Calculated properties

Q: What does DFT (PBEsol) give for cubic KBa₂O₆I (Fm3̄m) (remark: doubtful)?
A: The hole mass (harmonic mean over directions) is 2.229 m_e.

Q: What does MACE-MPA-0 (machine-learned potential) give for monoclinic BaSeP₂O₈ (C2/m)?
A: The volume is 15 Å³/atom.

Task: estimate the WC result for monoclinic Zr₂S₃ (C2/m).
Answer: density of states within about 0.2 eV of the Fermi level 0.451 states/eV per atom

Task: estimate the MACE-MPA-0 (machine-learned potential) result for tetragonal NbW₈ (I4/mmm) ((001) biaxial strain, ε = -1.5%).
Answer: energy relative to the unstrained cell 14.86 meV/atom and mean in-plane stress, positive in tension -9.961 GPa

Q: What does DFT (PBEsol) give for monoclinic RbNaCuP (P2₁/m) (remark: doubtful)?
A: The hole mass (harmonic mean over directions) is 1.531 m_e.

Q: What does HSE06 hybrid DFT give for Pt7Co (Fm-3m) (on the lattice of Ru7Co)?
A: The density of states within about 0.2 eV of the Fermi level is 0.465 states/eV per atom, the spin polarisation near the Fermi level is -0.37 % and the largest spin moment on one atom is 2.404 μB.

Task: estimate the GAM result for hexagonal scandium monotelluride (ScTe) (P6₃/mmc) (+2% (0001) biaxial strain, out-of-plane dimension fixed).
Answer: density of states within about 0.2 eV of the Fermi level 0.694 states/eV per atom, energy relative to the unstrained cell 4.925 meV/atom and mean in-plane stress, positive in tension 1.646 GPa

Task: estimate the DFT (PBEsol) result for orthorhombic Sn₂Pb₂SeTe₃ (Cmmm) (at 2 GPa).
Answer: volume 30 Å³/atom